First-principles data

Measurements on UN (Fm-3m) find a shear modulus of 97 GPa and a Young's modulus of 265 GPa (cubic, 300 to 700 K). According to DFT (LDA), rock-salt UN has a density of states within about 0.4 eV of the Fermi energy of 1.923 states/eV per atom, a spin polarization near E<sub>F</sub> of 39.15 %, an isotropic shear modulus μ (Hill approximation) of 66.50 GPa, an E<sub>VRH</sub> of 183.5 GPa, a c<sub>11</sub> of 473.1 GPa and a c<sub>12</sub> of 145.7 GPa.
According to DFT (r2SCAN), Zn<sub>Tl</sub> in orthorhombic Tl<sub>2</sub>Fe<sub>3</sub>S<sub>4</sub> in Ibam (12.5% Zn doping) has a density of states within about 0.4 eV of the Fermi energy of 0.705 states/eV per atom.
At the DFT (r2SCAN) level, CoNiInSb in Pmma shows a density of states within about 0.4 eV of the Fermi energy of 0.548 states/eV per atom, a spin polarization near E<sub>F</sub> of -18.46 %, an isotropic shear modulus μ (Hill approximation) of 50.42 GPa, an E<sub>VRH</sub> of 131.8 GPa, a largest atomic spin magnetic moment of 1.312 μ_B and a Voigt-Reuss-Hill Poisson ratio ν<sub>VRH</sub> of 0.307.
According to r2SCAN+D3(BJ), O<sub>N</sub> (site 2 of 3) in hexagonal Nb<sub>3</sub>CN<sub>2</sub> in P-6m2 (sublattice concentration 1/16) has a density of states within about 0.4 eV of the Fermi energy of 0.348 states/eV per atom.
Measurements on PuSb (Fm-3m) find an ordered moment of 0.63 μB (for Pu). At the DFT-PBEsol level, rock-salt PuSb shows a density of states within about 0.4 eV of the Fermi energy of 3.591 states/eV per atom, a spin polarization near E<sub>F</sub> of 94.47 %, a maximum zone-centre vibrational frequency of the computational cell of 143.7 cm-1 and a largest atomic spin magnetic moment of 4.845 μ_B.
At the DFT (r2SCAN) level, C substituting for P in CuPS in Pnma (1 in 8) shows a density of states within about 0.4 eV of the Fermi energy of 0.210 states/eV per atom.
At the hybrid DFT (HSE06) level, Cd<sub>Al</sub> in 211 MAX phase Nb<sub>2</sub>AlC (25% Cd doping) shows a density of states within about 0.4 eV of the Fermi energy of 0.325 states/eV per atom.
At the N12 level, In<sub>Hg</sub> in tetragonal Ba<sub>2</sub>Hg in I4/mmm (sublattice concentration 1/9) shows a density of states within about 0.4 eV of the Fermi energy of 0.980 states/eV per atom.
According to hybrid DFT (HSE06), Cu<sub>Ag</sub> in cubic Mg<sub>2</sub>NiAg in Fm-3m (sublattice concentration 1/8) has a density of states within about 0.4 eV of the Fermi energy of 0.326 states/eV per atom.
At the DFT-PBEsol level, Sn<sub>Si</sub> (site 3 of 8) in monoclinic Si<sub>8</sub>CGe<sub>7</sub> in Pm (sublattice concentration 1/16) shows a density of states within about 0.4 eV of the Fermi energy of 0.112 states/eV per atom.
At the HSEsol level, tetragonal La<sub>2</sub>Ir<sub>4</sub>NiGe<sub>3</sub> in P-4m2 shows a density of states within about 0.4 eV of the Fermi energy of 0.434 states/eV per atom.
At the BLYP level, Pb<sub>In</sub> in tetragonal Mg<sub>2</sub>AuIn in P4/mmm (sublattice concentration 1/8) shows a density of states within about 0.4 eV of the Fermi energy of 0.360 states/eV per atom.
At the DFT (r2SCAN) level, monoclinic Sc<sub>4</sub>O in C2/c shows a density of states within about 0.4 eV of the Fermi energy of 1.339 states/eV per atom.
According to hybrid DFT (HSE06), Ti<sub>Zr</sub> in tetragonal ScZrPd<sub>6</sub> in P4/mmm (sublattice concentration 1/4) (remark: doubtful) has a density of states within about 0.4 eV of the Fermi energy of 0.144 states/eV per atom.
At the r2SCAN+rVV10 level, N substituting for O (2-fold site) in Ba5V5O14 in P-3m1 (1 in 14) shows a density of states within about 0.4 eV of the Fermi energy of 0.235 states/eV per atom, a spin polarization near E<sub>F</sub> of 97.49 %, a total magnetization of the cell of 6 μ_B and a largest atomic spin magnetic moment of 1.739 μ_B.
According to r2SCAN+SOC, Sn<sub>Al</sub> (site 2 of 4) in monoclinic BaCa<sub>3</sub>Al<sub>8</sub> in Cm (sublattice concentration 1/24) has a density of states within about 0.4 eV of the Fermi energy of 0.466 states/eV per atom.